DFT results

[r2SCAN on r2SCAN+rVV10 geometries] pristine Pt(111), reacted Mo(CO)6 (split into C5MoO5 (on Pt) and CO (on Pt)), coverage = 0.94/nm2 (remark: other products may be lower): work function after adsorption = 5.85 eV
[r2SCAN on r2SCAN+rVV10 geometries] bare Co(0001), adsorbed product of the step SiH2* → SiH* + H* (earlier: SiH4 dissociates at its bond to H, then the fragment gives H to the face), coverage 1.19 per nm² (remark: the product may have lower forms): work function after adsorption = 4.60 eV
[r2SCAN on r2SCAN+rVV10 geometries] Ru(0001) slab with an ordered (2×2) overlayer of O adatoms in threefold hcp positions (¼ monolayer), intact adsorbed SOCl2, coverage = 0.99/nm2 (remark: at best metastable, as a reacted form is lower): work function after adsorption = 5.09 eV
[r2SCAN on r2SCAN+rVV10 geometries] pristine Rh(111), adsorbed product of the step SiH2Cl* → SiH2* + Cl* (earlier: SiH2Cl2 dissociates at its bond to Cl), coverage = 1.01/nm2 (remark: the product may have lower forms): work function after adsorption = 4.99 eV
[r2SCAN on r2SCAN+rVV10 geometries] pristine W(110), adsorbed product of the step BH3 → BH2* + H*, coverage = 0.88/nm2 (remark: the product may have lower forms): work function after adsorption = 4.77 eV